RPBE ΔSCF on r2SCAN+rVV10 geometries gives a C atom (in C5H5; bonded to H and 2 C, and to Ti of the surface; one of 2 alike) of the adsorbed product of the step RuCp2 → Ru(C5H5)* + C5H5* on bare TiN(100) (coverage 0.86 per nm²) (remark: not checked against measurements; the product may have lower forms) a core-level C 1s binding-energy shift (relative to C bonded to H, 2 C and Ru in gaseous RuCp2, after adding the adsorbate-free surface's work function) of -3.04 eV.
transition-state theory on r2SCAN+rVV10 with PBEsol's prefactor gives a single Rh adatom at an Sb-substituted A-type step of Rh(111), with every second edge atom replaced by Sb (remark: this method missed its lab check on barriers; the adatom is metastable, as it's lower once it enters or rearranges the surface; the slab's magnetism may be an artefact; the added element's arrangement is assumed) a rate per path of hopping on the terrace (25 °C) of 2.7e+10 s⁻¹ and a rate per path of hopping on the terrace (100 °C) of 6.2e+10 s⁻¹.
HSE06 gives interstitial oxygen in amorphous indium gallium zinc oxide (In:Ga:Zn = 1:3:6) (at a site where it rests at charge 0 as a peroxide ion, with O bonded to Ga at 1.93 Å, Ga at 1.95 Å, and O bonded to Zn at 1.97 Å, Zn at 2.05 Å, Fermi level at the conduction band minimum, against ½O2) (remark: a learned potential made the glass; not checked against measurements, and a related check on crystals missed; one site in one model) a formation energy (charge 0) of 0.96 eV and a formation energy (charge -2) of -1.46 eV.
LAK on r2SCAN geometries predicts that an O atom (bonded to 1 In and 3 Zn at 1.96 to 2.17 Å) in In-Ga-Zn oxide (amorphous, 2:1:3 metal atomic ratio) (melt-quench model no. 2, without defects) (remark: such values missed their lab check; a learned potential made the glass) has a quadrupole coupling C_Q of ¹⁷O of -1.46 MHz.
r2SCAN+rVV10 gives the band of the symmetric C-H stretch of CH3 bonded to Si (the higher in wavenumber of 2 such; one mode per cell) at the reacting site after the step O-H* + SiMe2(NMe2)2 → O-SiMe2(NMe2)* + HNMe2 on hydroxylated (-111)-oriented monoclinic HfO₂ surface with 2.3 × 10¹⁴ terminal and 2.3 × 10¹⁴ bridging OH per cm² (1.3 nm² per periodic cell) (remark: not checked against measurements; the product may have lower forms) an infrared intensity (per cell, field normal to the surface) of 4.8 km/mol.
harmonic transition-state theory on rev-vdW-DF2 gives adsorbed H₂O + adsorbed Br → adsorbed HBr + adsorbed OH on Si-terminated tetragonal MoSi₂(112) (remark: this method missed its lab check on barriers; a lower minimum lies just before the saddle) a log10 of the forward rate constant in s⁻¹ (200 °C, per site at unit coverages) of 10.2, a log10 of the forward rate constant in s⁻¹ (300 °C, per site at unit coverages) of 10.4 and a log10 of the forward rate constant in s⁻¹ (400 °C, per site at unit coverages) of 10.5.
r²SCAN gives a Ga atom (bonded to 4 O; 3.18 Å from the defect) at an O vacancy holding two H (charge +2; as one H on metal and a hydroxyl; the missing O was bonded to 2 In, 1 Ga and 1 Zn; nearest metals Ga at 1.9 Å, In at 2.2 Å, In at 2.6 Å, Zn at 2.6 Å and Zn at 3.5 Å) in underdense amorphous InGaZnO₄ of density 4.75 g/cm³ (remark: not checked against measurements; a learned potential made the glass; without the cell's charged background, about 0.2 eV higher per unit of positive charge; with the core hole its sign may differ) an initial-state Ga 1s binding-energy shift (relative to its element's mean in the defect-free film) of 0.33 eV and an initial-state Ga 1s binding-energy shift (relative to the same atom without the defect) of 0.09 eV.
optB88-vdW on rev-vdW-DF2 geometries predicts that an ordered monolayer of the carboxylic acid C11H5F17O2 (R-COOH → RCOO* + ½ H2, R = 1H,1H,2H,2H-perfluorodecyl) on bare Mo(110) surface (2.86 × 10¹⁴ molecules/cm², 1 per cell) (remark: not checked against measurements; a carboxylate has bent over, and binds through its carbon too) has a reaction energy per molecule (from the uncoated surface and the gas, negative if favourable) of -3.40 eV.
HSE06-D3(BJ)//r2SCAN+rVV10 predicts that the reaction O-H* + CoCp2 → O-Co(C5H5)* + CpH (CoCp2 = bis(cyclopentadienyl)cobalt) at a full inhibitor layer of bis(dimethylamino)dimethylsilane (bound by SiMe2(NMe2)2 + H* → SiC4H12N* + C2H7N; 2.1 per nm²) on amorphous SiO₂ with 4.1 OH/nm² (in-plane cell area 1.45 nm²) (remark: not checked against measurements; one patch of a glass that a learned potential made; the slab has a lower form) has a transition-state energy (relative to the separated reactants) of 1.97 eV, an activation barrier (from the adsorbed state) of 2.73 eV, a shift of the transition-state energy by the inhibitor (inhibited less uninhibited surface, each at its best site) of 1.83 eV and a reaction energy (from the separated reactants to the adsorbed products) of 0.54 eV.
HSE06 ΔSCF on r2SCAN+rVV10 geometries gives a Si atom (in C3H9Si; bonded to 3 C, and to O of the surface) of the adsorbed product of the step O-H* + SiMe3(NMe2) → O-SiMe3* + HNMe2 on 4H-SiC(0001) with each outermost Si capped by one OH (surface coverage 1.02 nm⁻²) (remark: its lab check passed, but had no case like this; an idealized termination; the product may have lower forms) a core-level Si 2p3/2 binding energy (from the vacuum level of the adsorbate-free surface, calibrated to one measured line) of 105.79 eV and a core-level Si 2p3/2 binding-energy shift (relative to the substrate's own line) of 0.32 eV.
r²SCAN gives Bi on La's site in cubic La2O3 in Ia-3 (on the 8a site with 6 O neighbours at a mean 2.45 Å) a Bader charge of the Bi atom (defect charge +2) of 2.50 e, a Bader charge of the Bi atom (defect charge 0) of 1.87 e and a Bader charge of the Bi atom (defect charge -2) of 0.67 e.
LAK on r2SCAN geometries predicts that an In atom (bonded to 6 O; 2.76 Å from the defect) at interstitial H (charge -1; as a hydroxyl; nearest metals In at 2.6 Å, In at 2.8 Å, In at 2.8 Å, In at 2.9 Å and Ga at 3.0 Å) in In-Ga-O in the amorphous phase (In:Ga at. ratio 3:1) (remark: such values missed their lab check, which had only other elements; a learned potential made the glass; the structure isn't a minimum in HSE06; it may ionize in a larger cell; metals trap two of the electrons, and in HSE06 such forms are almost never as stable as charge +1; includes a lasting rearrangement of the glass) has a quadrupole coupling C_Q of ¹¹⁵In of -153 MHz.